DFT results

fluorite plutonia, neutral point defect Liᵢ, supercell size: 24 atoms by DFT-r2SCAN (remark: doubtful) => spin polarization near the Fermi level 100 %
Pd7Ag (Fm-3m), neutral Pd vacancy (next to 2 Ag and 10 Pd), 32-atom cell by DFT-PBEsol => density of states within about 0.4 eV of the Fermi energy 1.375 states/eV per atom
M-YTaO4 (C2/c), Br substituting for O (3-fold site), 1 in 16 by LAK (remark: doubtful: differences from other cells or methods may come from unequal k-meshes, smearings or other settings) => largest single-site spin moment (m_max) 0.523 μ_B
MgAu₂Sn (Fm3̄m) by DFT-PBEsol => formation enthalpy -0.3 eV per atom